| Crystal | Symmetry | Case | Functional | Remark | Ionization energy [eV] |
|---|---|---|---|---|---|
| LiInTe2 | P3m1 | (11-20) surface, 9.0 Å film | LAK | - | 5.78 |
| ordered W₀.₅Mo₀.₅Se₂ | Pmmn | sheet, 1-layer slab | optB88-vdW | - | 5.36 |
| HfO2 | P-3m1 | sheet, 2 layers | PBE+D3(BJ) | - | 7.87 |
| (112̄0)-oriented AlIn₂As₃ surface | P3m1 | 4.2 Å slab | DFT (PBE) | - | 5.25 |
| (001)-oriented ordered Zr₀.₅Ti₀.₅O₂ surface | P2₁ | 10.3 Å slab | revTPSS | - | 4.22 |
| 1T-HfS2 | P-3m1 | sheet, 2 layers | vdW-DF-cx | - | 6.26 |
| ZnMg₂Cl₆ | - | sheet | PBE+U | - | 8.15 |
| Janus PtSSe | - | sheet, layer count 2 | PBE+D3(BJ) | doubtful | 4.59 |